Computed values

Within DD-PBE0 on HSE06 geometries, In on Si's site next to a vacancy of Si in diamond cubic Si (space group Fd-3m) (charge 0, spin 1/2, about C2h symmetry, nucleus: Si with 3 Si at 2.34 to 2.39 Å and 1 In at 2.86 Å, 3.81 Å from the atom with the most spin, mean of 4 alike) (remark: sensitive to the k-mesh) is found to have a Voronoi spin population of the atom of 0.050 electrons. A carbon–silicon divacancy (Va(C)–Va(Si)) in 4H-SiC (4H polytype, charge +1, spin 3/2, on the hexagonal site of C and the hexagonal site of Si, about C3v symmetry, nucleus: Si with 4 C at 1.88 to 1.89 Å, 4.61 Å from the atom with the most spin, mean of 3 alike) was studied in DD-PBE0 on HSE06 geometries (remark: a state with opposed spins is lower; not HSE06's ground state), where its Voronoi spin population of the atom equals 0.007 electrons. The C–vacancy complex (C(O)–Va(O)) in monoclinic HfO₂ (charge +1, spin 1/2, on the O site with 4 Hf at a mean 2.20 Å and the O site with 3 Hf at a mean 2.08 Å, about C1 symmetry, nucleus: Hf with 6 O at 2.05 to 2.23 Å and 1 C at 2.34 Å, 2.34 Å from the atom with the most spin) was studied in r²SCAN on HSE06 geometries (remark: this charge is never the stable one), where its Voronoi spin population of the atom equals 0.047 electrons. C in an interstitial position in beta-Si₃N₄ (space group P6₃/m) (charge 0, spin 1, about Cs symmetry, nucleus: Si with 4 N at 1.73 to 1.74 Å, 5.25 Å from the atom with the most spin) was studied in PBEsol on HSE06 geometries, where its Voronoi spin population of the atom equals 0.003 electrons.